First-principles data

We ran r²SCAN+rVV10 on a full inhibitor layer of acetic acid (bound by AcOH + OH* → C2H3O2* + H2O) on wurtzite CoO(0001) with 5.7 bridging OH per nm² (a model of native cobalt oxide) (surface cell area 1.40 nm², 5.7 molecules nm⁻²) and found that its mean d(O-Co) of the bonds to the surface is 1.95 angstrom, its Bader charge of the largest adsorbed moiety of a molecule, averaged over the molecules is -0.71 e and its difference in cell dipole moment, inhibited minus uninhibited surface (positive if its positive end points outward) is 0.22 e Å.
We ran r²SCAN+rVV10 on a full inhibitor layer of acetic acid (bound by AcOH → C2H3O2* + ½ H2) on bare Co(0001) (1.47 nm² cell, 6.8 molecules per nm²) and found that its mean d(O-Co) of the bonds to the surface is 2.07 angstrom, its Bader charge of the largest adsorbed moiety of a molecule, averaged over the molecules is -0.67 e and its difference in cell dipole moment, inhibited minus uninhibited surface (positive if its positive end points outward) is 1.81 e Å.